{"compound": "methylated amorphous SiO2 as a model for SiOCH, with 2.8 Si–CH3 nm⁻² and 1.4 OH nm⁻²", "system": "3-hexyne adsorbed, lateral cell area: 1.45 nm²", "method": "r2SCAN+rVV10", "remark": "one patch of a glass that a learned potential made; the slab may have a lower form", "change in the cell's dipole moment on adsorption (positive if its positive end points outward) [e Å]": 0.09, "zero-point correction to the adsorption energy [eV]": 0.03, "harmonic entropy of adsorption (250 °C, 1 bar) [J/(mol K)]": -161}